a-SiO$_2$ with a surface OH coverage of 4.1 per nm², reaction C6H12BO3* + H* → C6H13BO3 at a full inhibitor layer of pinacolborane (bound by HBpin + H* → BC6H12O2* + H2; 2.8 per nm²), 1.45 nm² of surface per supercell by transition-state theory on rev-vdW-DF2//r²SCAN+rVV10 (remark: r2SCAN+rVV10 missed its lab check on layers' densities and losses; one patch of a glass that a learned potential made; the reference surface relaxed to a lower form; the slab has a lower form) → k$_B$ T² d ln k$_{fwd}$/dT at 250 °C 1.56 eV, log10[k₊ (s⁻¹)] for the forward reaction at 250 °C -2.6, log10 of the reverse rate constant in s⁻¹ at 250 °C 8.7, E$_a$ for desorption of the gaseous product (Arrhenius, 250 °C) 0.53 eV, log10(k$_{des}$/s⁻¹) of the gaseous product at 250 °C 12.0
amorphous Al2O3 with 7.2 OH per nm², reaction C6H13S* + H* → HexSH at a full inhibitor layer of hexanethiol (bound by HexSH + OH* → C6H13S* + H2O; 4.5 per nm²), 1.11 nm² cell by transition-state theory on optB88-vdW//r²SCAN+rVV10 (remark: r2SCAN+rVV10 missed its lab check on layers' densities and losses; one patch of a glass that a learned potential made; the slab has a lower form) → k$_B$ T² d ln k$_{fwd}$/dT at 250 °C 1.02 eV, log10[k₊ (s⁻¹)] for the forward reaction at 250 °C 3.6, log10 of the reverse rate constant in s⁻¹ at 250 °C 5.7, E$_a$ for desorption of the gaseous product (Arrhenius, 250 °C) 1.78 eV, log10(k$_{des}$/s⁻¹) of the gaseous product at 250 °C 2.2
a-HfO$_2$ with a surface OH coverage of 6.7 per nm², reaction C2H5* → C2H4 + H* at a full inhibitor layer of iodoethane (bound by EtI → C2H5* + I*; 1.7 per nm²), 1.19 nm² of surface per supercell by transition-state theory on optB88-vdW//r²SCAN+rVV10 (remark: r2SCAN+rVV10 missed its lab check on layers' densities and losses; one patch of a glass that a learned potential made) → k$_B$ T² d ln k$_{fwd}$/dT at 250 °C 1.81 eV, log10[k₊ (s⁻¹)] for the forward reaction at 250 °C -4.4, log10 of the reverse rate constant in s⁻¹ at 250 °C 3.0, E$_a$ for desorption of the gaseous product (Arrhenius, 250 °C) 0.43 eV, log10(k$_{des}$/s⁻¹) of the gaseous product at 250 °C 11.0